Computed values

trigonal NbWMo in P3m1, 6 GPa | r2SCAN | average volume per atom 16.1 A^3/atom
HfGeSi4N8 in I-4, +1.5% uniaxial strain along [001] | GLLB-SC | calculated E_gap 4.21 eV
monoclinic Sn2CO6 in C2 | r2SCAN | reciprocal of the direction-averaged inverse hole effective mass 3.247 mₑ
Cr2O3 in R-3c, -3% biaxial strain in the (0001) plane, other dimensions held | rigid-ion Morse (force field) | E_strain 33.12 meV/atom | mean biaxial stress (tension positive) -19.20 GPa